Calculated properties

r2SCAN+rVV10//rev-vdW-DF2 predicts that bond scission in cyclo[C(C(C)(CH3))CCC(CH2)CHCH]* that forms cyclo[C(C(C)(CH3))CCC(CH)CHCH]* and an adatom of H on Ru(0001) (remark: the same calculation in rev-vdW-DF2 missed its lab check) has an intrinsic activation energy of the surface step, from the adsorbed reactant of 0.87 eV.
rev-vdW-DF2 gives RhO(CH2CHCHCH2)* → RhO* + CH2CHCHCH2* on Rh(111) (remark: this method missed its lab check; close to its periodic image, so may depend on the cell's size) an intrinsic activation energy of the surface step, from the adsorbed reactant of 0.53 eV.
r2SCAN+rVV10//rev-vdW-DF2 gives the reaction SiH3SiH2* → SiH3* + SiH2* on Mo(111) (remark: the same calculation in rev-vdW-DF2 missed its lab check) an intrinsic activation energy of the surface step, from the adsorbed reactant of 0.13 eV.
optB88-vdW//rev-vdW-DF2 gives the reaction Ru(acac)2(CO)2* → Ru(acac)2(CO)* + CO* on Al-terminated RuAl(100) precovered with 1.9 acac per nm² (1.61 nm² cell, acac: acetylacetonate) (remark: the same calculation in rev-vdW-DF2 missed its lab check on clean surfaces' barriers; the barrier may be too high, as the path starts above the reactants' lowest state; the saddle has no imaginary mode on a rigid slab) an intrinsic activation energy of the surface step, from the adsorbed reactant of 1.43 eV.
r2SCAN+rVV10//rev-vdW-DF2 predicts that SiCl2F2(ads) → SiClF2(ads) + Cl(ads) on Si-terminated Mo3Si(110) (remark: the same calculation in rev-vdW-DF2 missed its lab check; DFT didn't follow the whole path) has an intrinsic activation energy of the surface step, from the adsorbed reactant of 0.34 eV and an ETS relative to the gas-phase reactant of -0.05 eV.
rev-vdW-DF2 predicts that H2(ads) → 2 H(ads) on Ir(111) covered with 2.9 CH2CHCH2 nm⁻² (surface cell area 1.03 nm²) (remark: this method missed its lab check on clean surfaces' barriers; the saddle is mainly another motion than the bond's breaking) has an intrinsic activation energy of the surface step, from the adsorbed reactant of 0.14 eV, a reverse barrier height, Eb,rev, from products at infinite separation on the surface of 1.09 eV and an ETS relative to the gas-phase reactant of 0.05 eV.
RPBE//rev-vdW-DF2 gives Ti(NH)F3* → TiNF3* + H* on N/Ti-terminated TiN(100) an intrinsic activation energy of the surface step, from the adsorbed reactant of 1.53 eV.
rev-vdW-DF2 predicts that CH3N(CH3)CHCH(CH3)O* → CH3CHCHN(CH3)CH3* + O* on Ni/Si-terminated NiSi(111) (remark: this method missed its lab check) has an intrinsic activation energy of the surface step, from the adsorbed reactant of 1.00 eV.